Calculated properties

GGA-PBEsol gives diffusion of the pair of substitutional S and a vacancy on Ni sites along the (011) twin boundary in MnP-type NiSi (remark: not checked against measurements) a segregation energy from the same defect in bulk NiSi (negative if bound) of -0.70 eV.